Computed values

| compound | system | functional | remark | FWHM at 0 K of the luminescence from hole capture by a centre of charge +3 [eV] |
|---|---|---|---|---|
| m-HfO₂ | carbon incorporated on the oxygen sublattice (CO), O site, CN = 3 (Hf), d_avg = 2.08 Å, M = 0 μB (q = +4), 1 μB (q = +3), metastable at q = +4 | hybrid DFT (HSE06) | it has rearranged away from the named sites; the host also self-traps holes; such values missed their lab check | 0.56 |